Calculated properties

Task: estimate the HSE06 on r2SCAN+rVV10 geometries result for the AbBcA BaCcB configuration of double-layer In₂S₃ (α-In₂Se₃ structure type, outer cations tetrahedral, inner cations octahedral) (in-plane lattice strained +4% along both axes, site letters run upward, cations lowercase and anions uppercase) (remark: not checked against measurements).
Answer: mean electrostatic potential at the upper layer's atoms minus the lower's -38.4 mV

Q: What does rev-vdW-DF2 with spin-orbit coupling give for the AbC AcB antiparallel stacking of bilayer CdI₂-type ZnI₂ (stacking sequence read from the bottom up, capital letters denote anions) (remark: not checked against measurements)?
A: The mean electrostatic potential at the upper layer's atoms minus the lower's is 11.1 mV.

Q: What does HSE06 on r2SCAN+rVV10 geometries give for AbBcBbA BcCaCcB-stacked bilayer MoSi₂N₄ with parallel layer orientation (in-plane lattice strained -2% along both axes, site letters run upward, cations lowercase and anions uppercase) (remark: not checked against measurements)?
A: The mean electrostatic potential at the upper layer's atoms minus the lower's is 96.8 mV.